Within PBE0-D3(BJ)/SMD//B3LYP-D4, the aqueous oxidation of the Si-H bond of SiH(CH3)2-H (a cluster model of hydrogen-rich SiC or SiCO) by HO2⁻ (3 further explicit waters, etchant at 1 mol/L, one-step oxidation) (remark: this method missed its lab check; the change with temperature is unreliable) is found to have a log10 of the Eyring rate constant per bond (s⁻¹) at 80 °C and 1 M etchant of 0.0. Within r²SCAN-D4/SMD//B3LYP-D4, aqueous-phase Ga–As bond scission in the GaAs cluster model Ga(OH)<sub>2</sub>(H<sub>2</sub>O)-AsH<sub>2</sub> by CH3COOH (3 additional explicit water molecules, 1 M etchant, pathway in which the metal first binds the incoming group) (remark: this method missed its lab check; the change with temperature is unreliable; the metal has fewer neighbors than in many solids, so may react far more easily than its film; the metal may hold too few waters; ωB97M-V's barriers on metals are below measured ones) is found to have a log10 of the Eyring rate constant per bond (s⁻¹) at 80 °C and 1 M etchant of 3.2. Within LC-ωPBE-D3(BJ)/SMD//B3LYP-D4, the aqueous reaction SiH(OH)<sub>2</sub>-NHSiH<sub>3</sub> + F⁻ + NH<sub>4</sub>⁺ (Si–N cleavage, silicon nitride cluster model) (3 additional explicit water molecules, 1 M preassociated etchant, associative pathway) (remark: this method missed its lab check; the change with temperature is unreliable; ωB97M-V's Si-N barriers are far below those from measured etch rates) is found to have a base-10 logarithm of the per-bond Eyring rate in s⁻¹ at 80 °C and a pre-associated etchant concentration of 1 mol L⁻¹ of 2.5. the reaction of the HF<sub>2</sub>⁻ anion with Zr(OH)<sub>3</sub>–OZr(OH)<sub>3</sub> (model compound for ZrO<sub>2</sub>) that cleaves the Zr–O linkage in water (6 additional explicit water molecules, 1 M etchant, pathway in which the metal first binds the incoming group) was studied in r²SCAN-D4/SMD//B3LYP-D4 (remark: this method missed its lab check; the change with temperature is unreliable; the metal has fewer neighbors than in many solids, so may react far more easily than its film; the metal may hold too few waters; ωB97M-V's barriers on metals are below measured ones; forms with a further bridge, which can be much lower, were left out), where its log10 of the Eyring rate constant per bond (s⁻¹) at 80 °C and 1 M etchant equals 5.1. Within r²SCAN-D4/SMD//B3LYP-D4, the reaction of the HF<sub>2</sub>⁻ anion with Si(OH)<sub>2</sub>F–GeH<sub>3</sub> (model compound for SiGe) that cleaves the Si–Ge linkage in water (explicit solvation by 3 further H2O, 1 mol dm⁻³ etchant, by an associative mechanism) (remark: this method missed its lab check; the change with temperature is unreliable; ωB97M-V's barriers for Ge and SiGe are far above those from measured etch rates) is found to have a log10 of the Eyring rate constant per bond (s⁻¹) at 80 °C and 1 M etchant of 6.1. the wet-etch reaction in which aqueous HF<sub>2</sub>⁻ breaks the Ge-Ge bond of germanium modeled as a Ge(GeH<sub>3</sub>)(OH)<sub>2</sub>-GeH<sub>3</sub> cluster (explicit solvation by 3 further H2O, 1 mol dm⁻³ etchant, by an associative mechanism) was studied in LC-ωPBE-D3(BJ)/SMD//B3LYP-D4 (remark: this method missed its lab check; the change with temperature is unreliable; ωB97M-V's barriers for Ge and SiGe are far above those from measured etch rates), where its log10 of the Eyring rate constant per bond (s⁻¹) at 80 °C and 1 M etchant equals -8.5. aqueous Ge-Si scission with the HF/H<sub>3</sub>O⁺ pair as the etchant (GeH(OH)<sub>2</sub>-SiH<sub>3</sub> cluster for SiGe) (3 additional explicit water molecules, 1 M preassociated etchant, associative pathway) was studied in r²SCAN-D4/SMD//B3LYP-D4 (remark: this method missed its lab check; the change with temperature is unreliable; ωB97M-V's barriers for Ge and SiGe are far above those from measured etch rates), where its base-10 logarithm of the per-bond Eyring rate in s⁻¹ at 80 °C and a pre-associated etchant concentration of 1 mol L⁻¹ equals -12.6. aqueous Sc-N scission with the HF/H<sub>3</sub>O⁺ pair as the etchant (Sc(OH)F(H<sub>2</sub>O)-NHSc(OH)<sub>2</sub>(H<sub>2</sub>O) cluster for ScN) (3 additional explicit water molecules, 1 M preassociated etchant, incoming ligand binds to the metal first) was studied in r²SCAN-D4/SMD//B3LYP-D4 (remark: this method missed its lab check; the change with temperature is unreliable; the metal has fewer neighbors than in many solids, so may react far more easily than its film; the metal may hold too few waters; ωB97M-V's barriers on metals are below measured ones; forms with a further bridge, which can be much lower, were left out), where its base-10 logarithm of the per-bond Eyring rate in s⁻¹ at 80 °C and a pre-associated etchant concentration of 1 mol L⁻¹ equals 6.3. Within PBE0-D3(BJ)/SMD//B3LYP-D4, Si-O bond breaking by F⁻(aq) in SiGe modeled as a SiH<sub>2</sub>(GeH<sub>3</sub>)-OH cluster (explicit solvation by 3 further H2O, 1 mol dm⁻³ etchant, by an associative mechanism) (remark: this method missed its lab check; the change with temperature is unreliable; rough, as its top isn't a saddle) is found to have a log10 of the Eyring rate constant per bond (s⁻¹) at 80 °C and 1 M etchant of -0.7. the aqueous cleavage of the Ge-F bond of Ge(OH)3-F by H3PO4 (3 further explicit waters, etchant at 1 mol/L, associative path) was studied in ωB97M-V/C-PCM//B3LYP-D4 (remark: this method missed its lab check; the change with temperature is unreliable), where its log10 of the Eyring rate constant per bond (s⁻¹) at 80 °C and 1 M etchant equals 4.3. the aqueous cleavage of the Al-N bond of Al(OH)2(H2O)-NH2 (a cluster model of AlN) by H3PO4 (3 further explicit waters, etchant at 1 mol/L, a path on which the metal first binds the new group) was studied in LC-ωPBE-D3(BJ)/SMD//B3LYP-D4 (remark: this method missed its lab check; the change with temperature is unreliable; the metal has fewer neighbors than in many solids, so may react far more easily than its film; the metal may hold too few waters; ωB97M-V's barriers on metals are below measured ones), where its log10 of the Eyring rate constant per bond (s⁻¹) at 80 °C and 1 M etchant equals 6.4 and its log10 of the Eyring rate constant per bond (s⁻¹) at 160 °C and 1 M etchant equals 7.5. the reaction of H<sub>3</sub>PO<sub>4</sub> with Zr(OH)F<sub>2</sub>–OZr(OH)<sub>3</sub> (model compound for ZrO<sub>2</sub>) that cleaves the Zr–O linkage in aqueous solution (3 additional explicit water molecules, 1 M etchant, pathway in which the metal first binds the incoming group) was studied in r²SCAN-D4/SMD//B3LYP-D4 (remark: this method missed its lab check; the change with temperature is unreliable; the metal has fewer neighbors than in many solids, so may react far more easily than its film; the metal may hold too few waters; ωB97M-V's barriers on metals are below measured ones; forms with a further bridge, which can be much lower, were left out), where its log10 of the Eyring rate constant per bond (s⁻¹) at 80 °C and 1 M etchant equals 5.3 and its log10 of the Eyring rate constant per bond (s⁻¹) at 160 °C and 1 M etchant equals 6.6. Within PBE0-D3(BJ)/SMD//B3LYP-D4, the reaction of H<sub>3</sub>PO<sub>4</sub> with Si(OH)<sub>3</sub>–OSiH<sub>3</sub> (model compound for SiO<sub>2</sub>) that cleaves the Si–O linkage in aqueous solution (explicit solvation by 4 further H2O, 1 mol dm⁻³ etchant, by an associative mechanism) (remark: this method missed its lab check; the change with temperature is unreliable) is found to have a log10 of the Eyring rate constant per bond (s⁻¹) at 80 °C and 1 M etchant of 1.8 and a log10 of the Eyring rate constant per bond (s⁻¹) at 160 °C and 1 M etchant of 1.7. Within PBE0-D3(BJ)/SMD//B3LYP-D4, the aqueous oxidation of the Si-Ge bond of SiH2-Ge on an edge of a ten-atom cage cut from silicon and capped with H, as on a (100) face, with Si elsewhere (a cluster model of SiGe) by H2O2 (3 additional explicit water molecules, 1 M etchant, stepwise oxidation) (remark: this method missed its lab check; the change with temperature is unreliable; ωB97M-V's barriers for Ge and SiGe are far above those from measured etch rates) is found to have a log10 of the Eyring rate constant per bond (s⁻¹) at 80 °C and 1 M etchant of -4.1. Within PBE0-D3(BJ)/SMD//B3LYP-D4, the aqueous oxidation of the Si-Si bond of SiH2-SiH2 in the ring SiH2(SiH2)4 (a cluster model of amorphous silicon) by H2O2 (3 additional explicit water molecules, 1 M etchant, stepwise oxidation) (remark: this method missed its lab check; the change with temperature is unreliable) is found to have a log10 of the Eyring rate constant per bond (s⁻¹) at 80 °C and 1 M etchant of -6.1. Within r²SCAN-D4/SMD//B3LYP-D4, water attack on cluster-modeled SiGe (GeH<sub>2</sub>(SiH<sub>3</sub>)-OH) with Ge-O bond rupture in aqueous solution (3 additional explicit water molecules, pure water, associative mechanism) (remark: this method missed its lab check; the change with temperature is unreliable) is found to have a log₁₀(k<sub>TST</sub>/s⁻¹) per bond (pure H₂O, 80 °C) of -1.8 and a log₁₀(k<sub>TST</sub>/s⁻¹) per bond (pure H₂O, 160 °C) of -0.5. Within ωB97M-V/C-PCM//B3LYP-D4, the reaction of the HF<sub>2</sub>⁻ anion with Ge(SiH<sub>3</sub>)<sub>3</sub>–OH (model compound for SiGe) that cleaves the Ge–O linkage in water (explicit solvation by 3 further H2O, 1 mol dm⁻³ etchant, by an associative mechanism) (remark: this method missed its lab check; the change with temperature is unreliable) is found to have a log10 of the Eyring rate constant per bond (s⁻¹) at 80 °C and 1 M etchant of 3.6. the reaction of the OH⁻ anion with Si(OH)F<sub>2</sub>–OSiH<sub>3</sub> (model compound for SiO<sub>2</sub>) that cleaves the Si–O linkage in water (explicit solvation by 4 further H2O, 1 mol dm⁻³ etchant, by an associative mechanism) was studied in ωB97M-V/C-PCM//B3LYP-D4 (remark: this method missed its lab check; the change with temperature is unreliable), where its log10 of the Eyring rate constant per bond (s⁻¹) at 80 °C and 1 M etchant equals 4.3. the aqueous-phase reaction of OH⁻ with SiF<sub>3</sub>-Si(OH)<sub>3</sub> (Si cluster model) that breaks the Si-Si bond (explicit solvation by 3 further H2O, 1 mol dm⁻³ etchant, by an associative mechanism) was studied in ωB97M-V/C-PCM//B3LYP-D4 (remark: this method missed its lab check; the change with temperature is unreliable), where its log10 of the Eyring rate constant per bond (s⁻¹) at 80 °C and 1 M etchant equals 0.2. Within DLPNO-CCSD(T)/CBS//B3LYP-D4 plus ωB97M-V/SMD solvation, the acidic hydrolysis of Si(SiH<sub>3</sub>)<sub>3</sub>–Br (a cluster model for Si after halogen-based etching) at its Si–Br bond by H<sub>3</sub>O⁺ in water (cluster-continuum, 1 added explicit waters, etchant at 1 M, addition–elimination via an adduct) (remark: this method missed its lab check; the change with temperature is unreliable; rough, as its top isn't a saddle; with so few waters the barrier may be far off) is found to have a log10 of the Eyring rate constant per bond (s⁻¹) at 80 °C and 1 M etchant of -6.8 and a log10 of the Eyring rate constant per bond (s⁻¹) at 160 °C and 1 M etchant of -4.6. Within ωB97M-V/C-PCM//B3LYP-D4, oxidation of the Si-Si bond of cluster-model silicon, Si(OH)<sub>3</sub>-Si(OH)<sub>3</sub>, by H<sub>2</sub>O<sub>2</sub> in water (3 additional explicit water molecules, 1 M etchant, stepwise oxidation) (remark: this method missed its lab check; the change with temperature is unreliable) is found to have a log10 of the Eyring rate constant per bond (s⁻¹) at 80 °C and 1 M etchant of -2.0. Within ωB97M-V/C-PCM//B3LYP-D4, the breaking of the Si–N bond of Si(NH<sub>2</sub>)<sub>2</sub>-NH by a water molecule with the aid of H<sub>3</sub>PO<sub>4</sub> in aqueous medium (silicon nitride modeled as the ring cluster Si(NH<sub>2</sub>)<sub>2</sub>NH(SiH<sub>2</sub>NH)) (explicit solvation by 3 further H2O, 1 mol dm⁻³ etchant, by an associative mechanism) (remark: this method missed its lab check; the change with temperature is unreliable; ωB97M-V's Si-N barriers are far below those from measured etch rates) is found to have a log10 of the Eyring rate constant per bond (s⁻¹) at 80 °C and 1 M etchant of 8.5 and a log10 of the Eyring rate constant per bond (s⁻¹) at 160 °C and 1 M etchant of 7.3. aqueous Al-O scission with the HF/H<sub>3</sub>O⁺ pair as the etchant (Al(OH)F(H<sub>2</sub>O)-OAl(OH)<sub>2</sub>(H<sub>2</sub>O) cluster for Al<sub>2</sub>O<sub>3</sub>) (3 additional explicit water molecules, 1 M preassociated etchant, incoming ligand binds to the metal first) was studied in r²SCAN-D4/SMD//B3LYP-D4 (remark: this method missed its lab check; the change with temperature is unreliable; the metal has fewer neighbors than in many solids, so may react far more easily than its film; the metal may hold too few waters; ωB97M-V's barriers on metals are below measured ones; forms with a further bridge, which can be much lower, were left out), where its base-10 logarithm of the per-bond Eyring rate in s⁻¹ at 80 °C and a pre-associated etchant concentration of 1 mol L⁻¹ equals 7.5. Within PBE0-D3(BJ)/SMD//B3LYP-D4, the aqueous cleavage of the Zn-O bond of Zn(OH)(H2O)2-OZn(OH)(H2O)2 (a cluster model of an oxide of In, Ga, Zn or Sn, such as IGZO or ITO) by water (helped by NH3) (hydrolysis reaction, 3 additional explicit waters, etchant concentration 1 mol/L) (remark: this method missed its lab check; the change with temperature is unreliable; the metal has fewer neighbors than in many solids, so may react far more easily than its film; the metal may hold too few waters; ωB97M-V's barriers on metals are below measured ones; forms with a further bridge, which can be much lower, were left out) is found to have a log10 of the Eyring rate constant per bond (s⁻¹) at 80 °C and 1 M etchant of 3.4. Within PBE0-D3(BJ)/SMD//B3LYP-D4, wet HF + H<sub>3</sub>O⁺ etching of the Si–O bond in SiF<sub>2</sub>–O of the cyclic strained-SiO<sub>2</sub> model SiF<sub>2</sub>O(SiH<sub>2</sub>O), aqueous (3 additional explicit water molecules, 1 M preassociated etchant, associative pathway) (remark: this method missed its lab check; the change with temperature is unreliable; rough, as its top isn't a saddle) is found to have a base-10 logarithm of the per-bond Eyring rate in s⁻¹ at 80 °C and a pre-associated etchant concentration of 1 mol L⁻¹ of 5.6. Within LC-ωPBE-D3(BJ)/SMD//B3LYP-D4, the acidic hydrolysis of Si(OH)<sub>3</sub>-OH at the Si-O bond by H<sub>3</sub>O⁺ in aqueous solution (explicit solvation by 2 further H2O, 1 mol dm⁻³ etchant, by an associative mechanism) (remark: this method missed its lab check; the change with temperature is unreliable; probably too high, as the hydronium must stay beside the bond) is found to have a log10 of the Eyring rate constant per bond (s⁻¹) at 80 °C and 1 M etchant of 2.8 and a log10 of the Eyring rate constant per bond (s⁻¹) at 160 °C and 1 M etchant of 3.1. Within LC-ωPBE-D3(BJ)/SMD//B3LYP-D4, the reaction of H<sub>3</sub>PO<sub>4</sub> with Zn(OH)(H<sub>2</sub>O)<sub>2</sub>–TeH (model compound for ZnTe) that cleaves the Zn–Te linkage in aqueous solution (3 additional explicit water molecules, 1 M etchant, pathway in which the metal first binds the incoming group) (remark: this method missed its lab check; the change with temperature is unreliable; the metal has fewer neighbors than in many solids, so may react far more easily than its film; the metal may hold too few waters; ωB97M-V's barriers on metals are below measured ones) is found to have a log10 of the Eyring rate constant per bond (s⁻¹) at 80 °C and 1 M etchant of 6.1 and a log10 of the Eyring rate constant per bond (s⁻¹) at 160 °C and 1 M etchant of 7.4. the aqueous cleavage of the Si-O bond of Si(OSi(OH)3)F2-OSi(OH)3 (a cluster model of SiO2) by HF2⁻ (explicit solvation by 3 further H2O, 1 mol dm⁻³ etchant, by an associative mechanism) was studied in ωB97M-V/C-PCM//B3LYP-D4 (remark: this method missed its lab check; the change with temperature is unreliable), where its log10 of the Eyring rate constant per bond (s⁻¹) at 80 °C and 1 M etchant equals 7.5. the aqueous cleavage of the Si-N bond of Si(NH2)2(OH)-NHSiH3 (a cluster model of silicon nitride) by F⁻ (4 further explicit waters, etchant at 1 mol/L, associative path) was studied in ωB97M-V/C-PCM//B3LYP-D4 (remark: this method missed its lab check; the change with temperature is unreliable; ωB97M-V's Si-N barriers are far below those from measured etch rates), where its log10 of the Eyring rate constant per bond (s⁻¹) at 80 °C and 1 M etchant equals 1.1. Within r²SCAN-D4/SMD//B3LYP-D4, HCl-assisted aqueous H<sub>2</sub>O<sub>2</sub> oxidation of Si-H in the Si(SiH<sub>3</sub>)(OH)<sub>2</sub>-H model cluster of silicon (stepwise oxidation by 1 molar preassociated etchant with 3 added explicit waters) (remark: this method missed its lab check; the change with temperature is unreliable) is found to have a base-10 logarithm of the per-bond Eyring rate in s⁻¹ at 80 °C and a pre-associated etchant concentration of 1 mol L⁻¹ of 1.9.